Calculations on PtMoZrHf (space group No. 99) with r2SCAN yield a plasma frequency of 4.64 eV, an rms band velocity at the Fermi level of 4.85 ×10⁵ m/s, a ρλ of 12.7 ×10⁻¹⁶ Ω m², a lowest Drude plasma frequency of 4.00 eV, a maximum plasma frequency of 4.93 eV and a ρ × λ (best axis) of 11.0 ×10⁻¹⁶ Ω m². Calculations on InAu<sub>2</sub>Ca (space group No. 194) with r2SCAN yield a plasma frequency of 5.63 eV, an rms band velocity at the Fermi level of 8.49 ×10⁵ m/s, a ρλ of 14.0 ×10⁻¹⁶ Ω m², a lowest Drude plasma frequency of 4.46 eV, a maximum plasma frequency of 6.13 eV and a ρ × λ (best axis) of 12.1 ×10⁻¹⁶ Ω m². Calculations on Al<sub>2</sub>TiSc (space group No. 123) with r2SCAN yield a plasma frequency of 4.37 eV, an rms band velocity at the Fermi level of 4.06 ×10⁵ m/s, a ρλ of 11.6 ×10⁻¹⁶ Ω m², a lowest Drude plasma frequency of 4.16 eV, a maximum plasma frequency of 4.47 eV and a ρ × λ (best axis) of 11.3 ×10⁻¹⁶ Ω m². Calculations on CoFe<sub>3</sub>Sc<sub>2</sub> (space group No. 194) with r2SCAN yield a plasma frequency of 2.93 eV, an rms band velocity at the Fermi level of 3.62 ×10⁵ m/s, a ρλ of 24.5 ×10⁻¹⁶ Ω m², a lowest Drude plasma frequency of 2.88 eV, a maximum plasma frequency of 3.02 eV and a ρ × λ (best axis) of 21.1 ×10⁻¹⁶ Ω m². Calculations on Co<sub>4</sub>VZr (space group No. 216) with r2SCAN yield a plasma frequency of 2.96 eV, an rms band velocity at the Fermi level of 2.31 ×10⁵ m/s, a ρλ of 14.5 ×10⁻¹⁶ Ω m² and a transport spin polarization P<sub>t</sub> of -7 %. With r2SCAN+rVV10, we obtain for Ta<sub>2</sub>Te<sub>3</sub>S (space group No. 2) a plasma frequency of 1.84 eV, an rms band velocity at the Fermi level of 3.08 ×10⁵ m/s, a ρλ of 49.5 ×10⁻¹⁶ Ω m², a lowest Drude plasma frequency of 1.47 eV, a maximum plasma frequency of 2.30 eV and a ρ × λ (best axis) of 34.5 ×10⁻¹⁶ Ω m². With r2SCAN, we obtain for Cu<sub>5</sub>Pd<sub>5</sub>Y<sub>2</sub> (space group No. 47) a plasma frequency of 4.22 eV, an rms band velocity at the Fermi level of 5.70 ×10⁵ m/s, a ρλ of 16.7 ×10⁻¹⁶ Ω m², a lowest Drude plasma frequency of 3.50 eV, a maximum plasma frequency of 5.38 eV and a ρ × λ (best axis) of 10.9 ×10⁻¹⁶ Ω m². With r2SCAN+rVV10, we obtain for ZnAgBa<sub>4</sub> (space group No. 123) a plasma frequency of 2.71 eV, an rms band velocity at the Fermi level of 3.57 ×10⁵ m/s, a ρλ of 25.8 ×10⁻¹⁶ Ω m², a lowest Drude plasma frequency of 1.90 eV, a maximum plasma frequency of 3.03 eV and a ρ × λ (best axis) of 20.9 ×10⁻¹⁶ Ω m². Calculations on RhMn<sub>5</sub> (space group No. 65) with r2SCAN yield a plasma frequency of 3.45 eV, an rms band velocity at the Fermi level of 3.41 ×10⁵ m/s, a ρλ of 16.4 ×10⁻¹⁶ Ω m², a lowest Drude plasma frequency of 2.39 eV, a maximum plasma frequency of 4.03 eV and a ρ × λ (best axis) of 12.6 ×10⁻¹⁶ Ω m². With r2SCAN, we obtain for Au<sub>3</sub>Ag<sub>5</sub> (space group No. 65) a plasma frequency of 8.07 eV, an rms band velocity at the Fermi level of 13.0 ×10⁵ m/s, a ρλ of 10.2 ×10⁻¹⁶ Ω m², a lowest Drude plasma frequency of 7.91 eV, a maximum plasma frequency of 8.30 eV and a ρ × λ (best axis) of 9.63 ×10⁻¹⁶ Ω m². Calculations on Au<sub>5</sub>Fe (space group No. 189) with r2SCAN yield a plasma frequency of 6.52 eV, an rms band velocity at the Fermi level of 8.51 ×10⁵ m/s, a ρλ of 11.6 ×10⁻¹⁶ Ω m², a lowest Drude plasma frequency of 6.26 eV, a maximum plasma frequency of 7.02 eV and a ρ × λ (best axis) of 9.70 ×10⁻¹⁶ Ω m². With r2SCAN, we obtain for RhPb2 (space group I4/mcm) a plasma frequency of 4.34 eV, an rms band velocity at the Fermi level of 5.67 ×10⁵ m/s, a ρλ of 16.7 ×10⁻¹⁶ Ω m², a lowest Drude plasma frequency of 3.71 eV, a maximum plasma frequency of 4.61 eV and a ρ × λ (best axis) of 15.2 ×10⁻¹⁶ Ω m². Calculations on Ga<sub>2</sub>Rh<sub>5</sub>As (space group No. 55) with r2SCAN yield a plasma frequency of 2.56 eV, an rms band velocity at the Fermi level of 2.22 ×10⁵ m/s, a ρλ of 18.2 ×10⁻¹⁶ Ω m², a lowest Drude plasma frequency of 2.22 eV, a maximum plasma frequency of 2.96 eV and a ρ × λ (best axis) of 14.2 ×10⁻¹⁶ Ω m². With r2SCAN, we obtain for AlMnHf<sub>2</sub> (space group No. 123) a plasma frequency of 2.62 eV, an rms band velocity at the Fermi level of 4.54 ×10⁵ m/s, a ρλ of 34.2 ×10⁻¹⁶ Ω m², a lowest Drude plasma frequency of 2.59 eV, a maximum plasma frequency of 2.68 eV and a ρ × λ (best axis) of 30.3 ×10⁻¹⁶ Ω m². Calculations on MnV<sub>3</sub> (space group No. 63) with r2SCAN yield a plasma frequency of 5.62 eV, an rms band velocity at the Fermi level of 4.17 ×10⁵ m/s, a ρλ of 6.90 ×10⁻¹⁶ Ω m², a lowest Drude plasma frequency of 5.44 eV, a maximum plasma frequency of 5.88 eV and a ρ × λ (best axis) of 6.05 ×10⁻¹⁶ Ω m². Calculations on ZnPd<sub>4</sub>MgSc<sub>2</sub> (space group No. 166) with r2SCAN yield a plasma frequency of 6.22 eV, an rms band velocity at the Fermi level of 6.54 ×10⁵ m/s, a ρλ of 8.75 ×10⁻¹⁶ Ω m², a lowest Drude plasma frequency of 6.22 eV, a maximum plasma frequency of 6.24 eV and a ρ × λ (best axis) of 8.72 ×10⁻¹⁶ Ω m². With r2SCAN, we obtain for Zn<sub>2</sub>Ca<sub>2</sub>Ge<sub>3</sub> (space group No. 63) a plasma frequency of 2.65 eV, an rms band velocity at the Fermi level of 4.66 ×10⁵ m/s, a ρλ of 37.9 ×10⁻¹⁶ Ω m², a lowest Drude plasma frequency of 1.92 eV, a maximum plasma frequency of 3.66 eV and a ρ × λ (best axis) of 22.6 ×10⁻¹⁶ Ω m². With r2SCAN, we obtain for Al<sub>4</sub>AuAg<sub>3</sub>Sr<sub>2</sub> (space group No. 115) a plasma frequency of 5.25 eV, an rms band velocity at the Fermi level of 7.29 ×10⁵ m/s, a ρλ of 13.6 ×10⁻¹⁶ Ω m², a lowest Drude plasma frequency of 4.21 eV, a maximum plasma frequency of 5.70 eV and a ρ × λ (best axis) of 11.0 ×10⁻¹⁶ Ω m². Calculations on CaSc4Ni5 (space group P4/mmm) with r2SCAN yield a plasma frequency of 4.88 eV, an rms band velocity at the Fermi level of 5.02 ×10⁵ m/s, a ρλ of 10.9 ×10⁻¹⁶ Ω m², a lowest Drude plasma frequency of 3.49 eV, a maximum plasma frequency of 5.44 eV and a ρ × λ (best axis) of 8.96 ×10⁻¹⁶ Ω m². Calculations on Cu<sub>3</sub>PtPd<sub>4</sub> (space group No. 71) with r2SCAN yield a plasma frequency of 4.20 eV, an rms band velocity at the Fermi level of 3.42 ×10⁵ m/s, a ρλ of 11.4 ×10⁻¹⁶ Ω m², a lowest Drude plasma frequency of 3.19 eV, a maximum plasma frequency of 5.11 eV and a ρ × λ (best axis) of 7.94 ×10⁻¹⁶ Ω m². Calculations on Ru<sub>2</sub>Ta<sub>4</sub>N (space group No. 227) with r2SCAN yield a plasma frequency of 2.04 eV, an rms band velocity at the Fermi level of 3.21 ×10⁵ m/s and a ρλ of 40.3 ×10⁻¹⁶ Ω m². Calculations on Bi<sub>2</sub>Pd<sub>7</sub>La (space group No. 139) with r2SCAN yield a plasma frequency of 3.62 eV, an rms band velocity at the Fermi level of 5.34 ×10⁵ m/s, a ρλ of 22.6 ×10⁻¹⁶ Ω m², a lowest Drude plasma frequency of 3.31 eV, a maximum plasma frequency of 3.76 eV and a ρ × λ (best axis) of 20.2 ×10⁻¹⁶ Ω m². Calculations on Bi<sub>4</sub>SnSr (space group No. 12) with r2SCAN+rVV10 yield a plasma frequency of 2.82 eV, an rms band velocity at the Fermi level of 5.29 ×10⁵ m/s, a ρλ of 35.2 ×10⁻¹⁶ Ω m², a lowest Drude plasma frequency of 2.51 eV, a maximum plasma frequency of 3.17 eV and a ρ × λ (best axis) of 30.0 ×10⁻¹⁶ Ω m². Calculations on Ga<sub>4</sub>ZnCo (space group No. 72) with r2SCAN yield a plasma frequency of 3.61 eV, an rms band velocity at the Fermi level of 6.10 ×10⁵ m/s, a ρλ of 24.4 ×10⁻¹⁶ Ω m², a lowest Drude plasma frequency of 3.22 eV, a maximum plasma frequency of 3.94 eV and a ρ × λ (best axis) of 19.8 ×10⁻¹⁶ Ω m².